First-principles data

ordered RuGe<sub>0.5</sub>Si<sub>0.5</sub> in P4/mmm, (110) biaxial strain, ε = -2% by PBEsol => N(E) within ~0.2 eV of E<sub>F</sub> 0.152 states/eV per atom, strain-induced change in total energy 14.10 meV atom⁻¹, mean in-plane stress (negative in compression) -9.051 GPa
ZrNiSi2 in Pmn21, -1.5% biaxial strain in the (010) plane, other dimensions held by PBE => N(E) within ~0.2 eV of E<sub>F</sub> 0.292 states/eV per atom, strain-induced change in total energy 7.490 meV atom⁻¹, mean in-plane stress (negative in compression) -5.758 GPa
GaNa<sub>2</sub> in I4/mcm, at the lattice parameters of Na<sub>2</sub>Au by r²SCAN (remark: doubtful) => N(E) within ~0.2 eV of E<sub>F</sub> 0.405 states/eV per atom
PbCdO<sub>2</sub> in P4/mmm, at the lattice parameters of CdHgO<sub>2</sub> by PBE => N(E) within ~0.2 eV of E<sub>F</sub> 0.103 states/eV per atom
NiCoMo<sub>2</sub>Si<sub>2</sub> in R-3m by optB88-vdW => N(E) within ~0.2 eV of E<sub>F</sub> 0.645 states/eV per atom
NiPtGeSi in Pm, (010) biaxial strain, ε = +2% by r²SCAN => N(E) within ~0.2 eV of E<sub>F</sub> 0.364 states/eV per atom
Co<sub>3</sub>Ti<sub>3</sub>Ge<sub>2</sub>Si in P-6, (0001) biaxial strain, ε<sub>∥</sub> = +2%, ε<sub>⊥</sub> = 0 by revPBE => N(E) within ~0.2 eV of E<sub>F</sub> 0.858 states/eV per atom
CdCu4S5 in R3m by LDA => N(E) within ~0.2 eV of E<sub>F</sub> 0.714 states/eV per atom
RuMgO<sub>3</sub> in R-3 by PBEsol (remark: doubtful: the average over energy may be far from the value at the Fermi level itself, and can even change the other way) => N(E) within ~0.2 eV of E<sub>F</sub> 0.722 states/eV per atom
Hf2TiSe3Te3, sheet by PBEsol => N(E) within ~0.2 eV of E<sub>F</sub> 0.260 states/eV per atom
SnVS<sub>2</sub>Se<sub>2</sub> in P3m1, (0001) biaxial strain, ε = -1.6% by r²SCAN+D3(BJ) => N(E) within ~0.2 eV of E<sub>F</sub> 0.307 states/eV per atom, electron spin polarization in an energy window around E<sub>F</sub> 75.01 %, maximum spin magnetic moment on a single atom 1.360 μB, strain-induced change in total energy 5.407 meV atom⁻¹, mean in-plane stress (negative in compression) -2.445 GPa
Cu<sub>2</sub>Rb<sub>2</sub>Cl<sub>3</sub>Br<sub>3</sub> in Cm, +2% strain along [100], no Poisson relaxation by PBEsol => N(E) within ~0.2 eV of E<sub>F</sub> 0.692 states/eV per atom
ordered Ta<sub>1.5</sub>Nb<sub>1.5</sub>Sn in Pmm2 by r²SCAN => N(E) within ~0.2 eV of E<sub>F</sub> 1.059 states/eV per atom
MoTaS<sub>4</sub> in P-6m2 by LDA+SOC => N(E) within ~0.2 eV of E<sub>F</sub> 0.377 states/eV per atom
SnCd<sub>5</sub> in R32, (0001) biaxial strain, ε = +2% by revPBE => N(E) within ~0.2 eV of E<sub>F</sub> 0.459 states/eV per atom, mean in-plane stress (negative in compression) 1.040 GPa
GaInAg<sub>4</sub>La<sub>2</sub> in R-3m by PBE => N(E) within ~0.2 eV of E<sub>F</sub> 0.377 states/eV per atom
MoTaTi<sub>2</sub>Si<sub>4</sub> in Pmm2 by MS2 => N(E) within ~0.2 eV of E<sub>F</sub> 0.406 states/eV per atom
CuAuO<sub>4</sub> in Amm2 by PBEsol => N(E) within ~0.2 eV of E<sub>F</sub> 0.616 states/eV per atom
PtSn<sub>2</sub>Te<sub>6</sub> in P-3m1 by LDA => N(E) within ~0.2 eV of E<sub>F</sub> 0.524 states/eV per atom
BiInNF in P3m1 by PBE+D3(BJ) => N(E) within ~0.2 eV of E<sub>F</sub> 0.177 states/eV per atom, Fermi velocity averaged over the Fermi surface 10.47 10⁵ m/s
Re<sub>3</sub>W in Pmma by revPBE => N(E) within ~0.2 eV of E<sub>F</sub> 0.829 states/eV per atom
Ti<sub>4</sub>O<sub>5</sub> in I4/m, at a pressure of 12 GPa by rSCAN => N(E) within ~0.2 eV of E<sub>F</sub> 0.407 states/eV per atom
Mo<sub>3</sub>TiN<sub>4</sub> in P-3m1 by PBE => N(E) within ~0.2 eV of E<sub>F</sub> 0.401 states/eV per atom
MnP-type CrP in Pnma, (001) biaxial strain, ε = +1.5% by LDA => N(E) within ~0.2 eV of E<sub>F</sub> 0.797 states/eV per atom, strain-induced change in total energy 6.588 meV atom⁻¹, mean in-plane stress (negative in compression) 5.981 GPa
Heusler ScCu2In in Fm-3m by PBE => N(E) within ~0.2 eV of E<sub>F</sub> 0.384 states/eV per atom, Fermi velocity averaged over the Fermi surface 6.076 10⁵ m/s, polycrystalline shear modulus in the Voigt-Reuss-Hill approximation 44.77 GPa, Hill Young's modulus E<sub>H</sub> 116.3 GPa, C<sub>11</sub> 126.9 GPa, C<sub>12</sub> 80.97 GPa
Ni<sub>6</sub>SbTe<sub>2</sub> in I4mm by r²SCAN => N(E) within ~0.2 eV of E<sub>F</sub> 0.643 states/eV per atom
Cr2FeRuN in P4/mmm, at 1.5 GPa by PBEsol => N(E) within ~0.2 eV of E<sub>F</sub> 1.183 states/eV per atom
AgGaSTe in R3m by PBEsol => N(E) within ~0.2 eV of E<sub>F</sub> 0.384 states/eV per atom, Fermi velocity averaged over the Fermi surface 5.979 10⁵ m/s
MoNb in Cmmm, [010]–[100] shear strain: +2.25% by WC => N(E) within ~0.2 eV of E<sub>F</sub> 0.639 states/eV per atom, Fermi velocity averaged over the Fermi surface 7.487 10⁵ m/s
NbTi<sub>2</sub>N<sub>3</sub> in P-3m1, +1.5% strain along [0001], no Poisson relaxation by PBE => N(E) within ~0.2 eV of E<sub>F</sub> 0.460 states/eV per atom, strain-induced change in total energy 3.059 meV atom⁻¹, σ<sub>uniaxial</sub> (tensile > 0) 6.751 GPa
Co<sub>3</sub>Pd in Cmmm by RPBE (remark: doubtful: the average over energy may be far from the value at the Fermi level itself, and can even change the other way) => N(E) within ~0.2 eV of E<sub>F</sub> 1.260 states/eV per atom
Co<sub>8</sub>RhRu in P3m1, -1% axial strain in the [11-20] direction by PBE => N(E) within ~0.2 eV of E<sub>F</sub> 1.030 states/eV per atom, electron spin polarization in an energy window around E<sub>F</sub> -37.01 %, maximum spin magnetic moment on a single atom 1.736 μB, strain-induced change in total energy 1.209 meV atom⁻¹, σ<sub>uniaxial</sub> (tensile > 0) -3.132 GPa